Calculated properties

1. NiTe₂ (Pnnm): r2SCAN, from the Fermi surface average plasma frequency ωp 4.36 eV
2. AlB₂GaO₆ (R3̄): DFT-r2SCAN cell volume per atom 8 Å³ per atom
3. S₂₄Ti₁₃ (P1̄): DFT-r2SCAN magnetic moment 0.0 μB per atom
4. triclinic Mg₂O₇V₂: DD-RSH-CAM computed electronic band gap 6.1 eV
5. MoTaW (P4/nmm): DFT-r2SCAN cell volume per atom 16 Å³ per atom
6. GeN₂Sr (I4̄2d): DFT-r2SCAN formation energy per atom -0.7 eV per atom
7. Zn3Al5Re4O11N5 (R3m): DFT-r2SCAN formation energy per atom -1.9 eV per atom
8. O₄TiV (Pca2₁): DFT-r2SCAN magnetic moment 0.2 μB per atom
9. La2Ta2O7Cl2 (P42/m): DFT-r2SCAN bulk modulus B 78 GPa
10. PdRuV₂ (P4/nmm): DFT-r2SCAN mass per unit volume 9.23 g/cm³, formation energy with respect to competing phases 59 meV atom⁻¹, crystal binding energy relative to isolated atoms 5.22 eV per atom, DOS at EF 0.63 per eV per atom
11. (110) CaCu₃O₄ surface (Pm3̄n): r2SCAN+U+rVV10 specific surface energy 1.6 J m-2
12. (21̄1̄6) B₂HfMgO₆ surface (R3̄): r2SCAN+rVV10 specific surface energy 1.3 J m-2